Computed values

MACE-MPA-0 (machine-learned potential) run on orthorhombic Au4GeSiSb4 (Amm2, #38) (remark: without LO-TO splitting) finished: highest phonon wavenumber at q = 0 (without LO–TO splitting) = 317 cm⁻¹
PBE run on monoclinic MgZnW2O8 (P2, #3), uniaxial strain ∥ [001]: +1.2% finished: hole effective mass (harmonic mean over directions) = 2.272 mₑ
PBEsol run on MgVPI (P4/mmm) finished: maximum atom-resolved spin moment = 2.571 μB
PBE run on tetragonal Hg2SeTe (P-4m2, #115), in the unit cell of Cd2SeTe (remark: doubtful) finished: G_Hill = 9.88 GPa, Young's modulus E in the Hill approximation = 27.49 GPa, elastic stiffness constant C11 = 61.87 GPa, elastic stiffness constant C12 = 27.75 GPa, elastic stiffness constant C13 = 37.47 GPa, elastic stiffness constant C33 = 51.18 GPa